Computed values

1. KAg2InSb2 [P21/m]: GGA-PBE average volume per atom 29.9 Å^3/atom